{"compound": "ThOI2", "space_group": "R3m", "system": "sheet, 4 layers", "method": "r²SCAN+D3(BJ)", "ionization energy [eV]": 6.0}
{"compound": "Pb2CdSe3", "space_group": "P-3m1", "method": "r2SCAN", "volume [Å³/atom]": 27}
{"compound": "Mn2Fe5", "space_group": "P-1", "method": "GAM", "calculated band gap [eV]": 0.0}
{"compound": "Zr3Mn8Ga", "space_group": "P3m1", "system": "neutral Zr vacancy (next to 12 Mn and 4 Zr), 36-atom cell", "method": "r2SCAN", "remark": "doubtful: the cells may be in different spin or electronic states, so their differences needn't come from the stated change", "net spin moment of the cell [μB]": 10.11, "largest spin moment on one atom [μB]": 2.466}